First-principles data

trigonal ordered In0.25Ga0.75Se (P3m1), Sn_{Ga} defect (site 3 of 3), 16.7% Sn substitution / PBE+D3(BJ) / a: 3.852 Å / c-axis lattice parameter: 16.37 Å / avg. dopant–NN distance (4 neighbors): 2.743 Å / relative change in mean atomic volume: 2.313 %
orthorhombic Sr2CuO3(100) slab (Immm), 3.6 Å thin film / GGA-PBE / work function: 1.50 eV
rhombohedral ordered In0.8Al0.2P0.6Sb0.4(11-20) slab (R3m), 8.6 Å thin film / DFT-LDA (remark: doubtful: it includes the strain energy of another functional's geometry) / surface formation energy: 0.63 J/m2
β-Si3N4(0001) slab, 7.2 Å thin film / r2SCAN meta-GGA / electron affinity: 3.61 eV [lab value: Si3N4 (amorphous): electron affinity 2 eV]
trigonal Ge2Sc2S5 (P-3m1), two-dimensional structure, 1L nanosheet / LAK / ionization potential (IP): 6.18 eV
monoclinic AlNbN2Br2 (Pm), two-dimensional structure, 2L / HSE06 hybrid DFT / calculated electronic band gap: 1.97 eV
Li2BiNbO6 (R-3), (11-20) surface, 10.5 Å film / HSE06@PBE / calculated lowest direct bandgap: 2.381 eV
rhombohedral Ba3Mg2ZnB3O9F3 (R3) / GGA-PBE / formation energy from the elements: -2.82 eV per atom